Computed values

compound	system	functional	remark	result
the reaction SiH2Br* → SiH2* + Br* on Si-terminated HfSi(210) (axes b < c < a)	-	rev-vdW-DF2	not checked against measurements	energy of reaction with all species adsorbed separately -0.34 eV
amorphous Si3N4 terminated with 4.3 F atoms and 4.3 NH groups per nm²	etch step (*N)3SiF + HF(g) + NH3(g) → (*N)2SiF2 + *NH + NH3(g) (HF breaking the Si-N back bond, with NH3 as the proton's relay), Si center, neighbors before reaction F (1.58 Å), N (1.73 Å), N (1.77 Å) and N (1.80 Å), scission of the 1.80 Å bond, 1.16 nm² cell	HSE06-D3(BJ)//r2SCAN+rVV10	not checked against measurements; its edge-sharing tetrahedra may be unusually reactive; one patch of a glass that a learned potential made; one site of one small amorphous model; the surface is metastable, as it has a lower form	net energy change from isolated reactants to isolated products -1.90 eV; ΔE_rxn from isolated reactants to adsorbed products (before desorption) -2.50 eV; energy required to desorb the volatile reaction product 0.60 eV
dissociation of adsorbed Si2H6 into adsorbed SiH3SiH2 and adsorbed H on Ni-terminated δ-Ni2Si(100), axes ordered b < a < c, at a CO precoverage of 5.7 nm⁻²	supercell area of 1.05 nm²	RPBE//rev-vdW-DF2	not checked against measurements; an adsorbate has partly split; it may split as it lands; the layer rearranges into a higher form than its reference, and a lower one may exist	energy of reaction with all species adsorbed separately -0.33 eV
hydroxylated α-Al2O3(0001), with 15.3 bridging OH per nm²	reaction O-H* + TaF5 → O-TaF4* + HF (first ligand exchange), cell area 1.37 nm²	RPBE//r2SCAN+rVV10	not checked against measurements	net energy change from isolated reactants to isolated products -0.33 eV; E(adsorbed products before desorption) − E(separated reactants) -0.67 eV; ΔE for desorption of the volatile product 0.34 eV
loss of one H atom from adsorbed CHNHC to the Co/Si-terminated CoSi2(110) surface, leaving CHNC* and H*	-	r2SCAN+rVV10//rev-vdW-DF2	not checked against measurements	energy of reaction with all species adsorbed separately 0.14 eV
the reaction HCOOH* → COOH* + H* on Rh(211) precovered with 1.7 (MeCp) per nm²	1.78 nm² cell	rev-vdW-DF2	not checked against measurements; the layer has a lower arrangement that the search missed	energy of reaction with all species adsorbed separately -0.74 eV
reaction NiH(tmeda)Cl* + H* → Ni(tmeda)Cl* + H2* on Al-terminated NiAl(100)	tmeda: tetramethylethylenediamine	RPBE//rev-vdW-DF2	this method puts whole depositions too far uphill	energy of reaction with all species adsorbed separately 0.90 eV
bond cleavage in adsorbed SiBr2I yielding SiBr2* + I* on the Mo/Si termination of tetragonal MoSi2(110)	-	RPBE//rev-vdW-DF2	not checked against measurements	energy of reaction with all species adsorbed separately -0.20 eV
reaction Al(CH3CH(CH2)CH3)2(dmap)* → Al(CH3CH(CH2)CH3)2* + dmap* on Al/Cu-terminated η2-CuAl(001) (axes b < c < a)	dmap: 1-dimethylamino-2-propoxide	r2SCAN+rVV10//rev-vdW-DF2	this method puts whole depositions too far uphill	energy of reaction with all species adsorbed separately 0.57 eV
Me-amd(ads) → CH3NC(CH3)NCH2(ads) + H(ads) on Co(0001)	Me-amd: N,N'-dimethylacetamidinate	optB88-vdW//rev-vdW-DF2	not checked against measurements	energy of reaction with all species adsorbed separately -0.01 eV
ScF3(100) at its fivefold site	ligand transfer F* + Sn(acac)2 → acac* + SnF(acac), which hands acac to a top Sc atom (originally bonded to 5 F), 1.62 nm² supercell	ωB97M-V//r2SCAN+rVV10	not checked against measurements	energy of reaction from the isolated reactants to the adsorbed products, without desorption -1.94 eV; energy change of reaction at infinite separation of reactants and products, using the lowest-energy form of the surface found -1.14 eV
the reaction Ru(CH2CHCHCH2)(PhEt)* + O* → Ru(PhEt)* + CH2CHCHCH2O* on Ru(0001)	PhEt: ethylbenzene	optB88-vdW//rev-vdW-DF2	this method puts whole depositions too far uphill; a bond is so stretched that an adsorbate may be little more than its pieces	energy of reaction with all species adsorbed separately 0.19 eV
SnO2(110) (rutile, fluorinated, F coverage 9.3 nm⁻²)	ligand transfer F* + AlCl(CH3)2 → Cl* + AlF(CH3)2, which hands Cl to a top Sn atom (originally bonded to 5 O and 1 F), 1.29 nm² supercell	rev-vdW-DF2//r2SCAN+rVV10	not checked against measurements; other bonds change too; sensitive to the slab's thickness	energy of reaction between the separated reactants and the separated products -0.50 eV
uncovered MgO (100) crystal face	etch step COF2(g) → COF (on 1 Mg and 1 O) + F (on 2 Mg), with the surface's Mg-O parted (COF2 breaking its C-F bond), cell area 1.41 nm²	rev-vdW-DF2//r2SCAN+rVV10	not checked against measurements; the product is barely a minimum	relative energy of the product (separated reactants = 0) -0.66 eV
reaction Mo(N(CH3)2)4* + H* → Mo(N(CH3)2)3* + HN(CH3)2* on Si-terminated Mo5Si3(110)	-	rev-vdW-DF2	this method puts whole depositions too far uphill	energy of reaction with all species adsorbed separately -0.86 eV
CCHCHCC(ads) → CHCHC(ads) + C2(ads) on mixed-terminated (Si/Ti) Ti5Si3(0001)	-	optB88-vdW//rev-vdW-DF2	not checked against measurements; the program warned about an electronic state; an adsorbed atom has sunk below the surface	energy of reaction with all species adsorbed separately -2.28 eV